Calculated properties

SmScP2 (space group R-3m)
functional: r²SCAN
mass density: 4.94 g cm⁻³
E_hull (compound itself excluded from the hull): 34 meV per atom
total DOS at the Fermi energy: 0.10 per eV per atom

γ-MoC, compare: mixture
functional: DFT-LDA
LDA equilibrium volume: 10.00 Å3/atom
LDA-calculated formation enthalpy ΔHf at 0 K: -0.230 eV/atom
measured: formation enthalpy -8.4 kJ/mol (simple hexagonal, 298 K)